Task: estimate the r²SCAN result for Sc6Ge in C2/m.
Answer: density 3.47 g/cm^3, formation energy ΔE_cp relative to the most competing phases 74 meV/atom, atomization energy per atom 4.28 eV atom⁻¹ and Fermi-level density of states 0.83 per eV per atom

Q: What does r2SCAN+rVV10 give for Ge2SeS in Pm?
A: The density is 4.76 g/cm^3, the formation energy ΔE_cp relative to the most competing phases is 54 meV/atom and the atomization energy per atom is 3.68 eV atom⁻¹.

Q: What does r2SCAN+U+rVV10 give for V₂ZrO₅ in P2₁/c?
A: The density is 5.29 g/cm^3 and the formation energy ΔE_cp relative to the most competing phases is 27 meV/atom.

Q: What does PBEsol give for Fe₆ScSi₆ in P6/mmm?
A: The density is 5.89 g/cm^3, the formation energy ΔE_cp relative to the most competing phases is 76 meV/atom and the Fermi-level density of states is 0.70 per eV per atom.

Q: What does r2SCAN+rVV10 give for GeB₂Se₅ in P4₂/mcm?
A: The density is 4.18 g/cm^3, the formation energy ΔE_cp relative to the most competing phases is 117 meV/atom and the atomization energy per atom is 3.89 eV atom⁻¹.

Task: estimate the r²SCAN result for Fe₆La₄O₁₅ in Cm.
Answer: density 5.54 g/cm^3 and formation energy ΔE_cp relative to the most competing phases 64 meV/atom

Task: estimate the r²SCAN result for Pd₃C₂ in Immm.
Answer: density 9.15 g/cm^3, formation energy ΔE_cp relative to the most competing phases 882 meV/atom, atomization energy per atom 4.62 eV atom⁻¹ and Fermi-level density of states 0.38 per eV per atom

Task: estimate the r²SCAN result for Ca3HfO5 in P21/c.
Answer: density 5.19 g/cm^3, formation energy ΔE_cp relative to the most competing phases 43 meV/atom and atomization energy per atom 6.40 eV atom⁻¹

Q: What does r²SCAN give for FeBaSbSe₄ in P2₁/c?
A: The density is 5.16 g/cm^3 and the atomization energy per atom is 3.70 eV atom⁻¹.

Task: estimate the r2SCAN+rVV10 result for PtSnO in P42/mmc.
Answer: density 11.47 g/cm^3, formation energy ΔE_cp relative to the most competing phases 346 meV/atom, atomization energy per atom 5.02 eV atom⁻¹ and Fermi-level density of states 0.22 per eV per atom

Q: What does r2SCAN+rVV10 give for Mg₅Se₃ in R-3m?
A: The density is 3.31 g/cm^3, the formation energy ΔE_cp relative to the most competing phases is 136 meV/atom, the atomization energy per atom is 3.12 eV atom⁻¹ and the Fermi-level density of states is 0.05 per eV per atom.

Q: What does r²SCAN give for PtSO4 in Im-3m?
A: The density is 3.94 g/cm^3, the formation energy ΔE_cp relative to the most competing phases is 121 meV/atom and the atomization energy per atom is 4.20 eV atom⁻¹.